Simulation summary

We ran r²SCAN on the Sc(W) defect (next to 1 S) in NbW₃S₄Te₄ [Pm] (sublattice concentration 1/6) and found that its density of states within about 0.4 eV of the Fermi level is 0.484 states/eV per atom.

We ran BEEF-vdW on the Fᵢ⁰ defect in Cs₂Ga₃ [Fmmm] (cesium-rich, 30 atoms/cell) (remark: doubtful: it includes the strain energy of another functional's geometry) and found that its defect formation energy is -4.23 eV.

We ran PBEsol+D3 on the (100) surface of NaMg2InSe4 [I-42m] (9.4 Å film) and found that its theoretical smallest direct gap is 1.358 eV.

We ran HSE03 on a free-standing 2D crystal of NbTi₂Mo₂S₁₀ [Cm] (layer count 1) and found that its density of states within about 0.2 eV of the Fermi level is 0.370 states/eV per atom.

When the (100) surface of LaSnO [P4/nmm] (4.0 Å film) is calculated with GGA-PBEsol, the surface energy is 0.76 J/m².

We ran r²SCAN on the (100) face of CaCuAl [I4/mmm] (film 4.3 angstroms in thickness) and found that its density of states within about 0.2 eV of the Fermi level is 0.656 states/eV per atom.

We ran r²SCAN on the Te(Cl) defect in CdC₄N₂H₄Cl₂ [C2/m] (sublattice concentration 1/4) and found that its net spin moment of the cell is 1 μB and its largest spin moment on one atom is 0.615 μB.

We ran GGA-PBEsol on the (010) surface of HfTi2CrC4 [C2/m] (6.1 Å film) and found that its work function is 3.90 eV.

We ran GGA-PBEsol on Au₅Ni₄ [I4/mmm] and found that its theoretical band gap is 0.00 eV.

We ran r2SCAN+SOC on HfZrRuCo [F4̄3m] and found that its density of states within about 0.2 eV of the Fermi level is 0.403 states/eV per atom, its largest spin moment on one atom is 1.452 μB and its largest orbital moment on one atom, in size is 0.057 μB.

We ran r2SCAN+D3(BJ) on Re substituting for Sr in infinite-layer SrCuO2 [P4/mmm] (1 in 8) and found that its density of states within about 0.4 eV of the Fermi level is 0.169 states/eV per atom and its spin polarisation near the Fermi level is -16.86 %.

When TlBO₃ [R3̄c] is calculated with DFT-LDA (remark: doubtful: it includes the strain energy of another functional's geometry), the energy of formation is -1.77 eV per atom.

We ran WC on the (001) face of Zr₃NbN₃ [Cmcm] (film 9.2 angstroms in thickness) and found that its work function is 3.03 eV.

When the Al(Ge) defect in a sheet of GeO (Al doping level: 6.25%) is calculated with HISS, the theoretical widest gap near the Fermi level is 2.131 eV, the theoretical gap between filled and empty levels is 2.131 eV, the net spin moment of the cell is 1 μB and the largest spin moment on one atom is 0.100 μB.

When the N(O) defect (next to 2 Sc and 1 W) in Sc₂WBiO₈ [Cmmm] (sublattice concentration 1/16) is calculated with PBEsol+D3(BJ)-ATM, the substitution energy is 4.90 eV.

When the As(P) defect in PbBiPO₅ [P1̄] (sublattice concentration 1/6) is calculated with r²SCAN (remark: doubtful: the cell isn't fully relaxed), the theoretical widest gap near the Fermi level is 3.800 eV and the theoretical gap between filled and empty levels is 3.800 eV.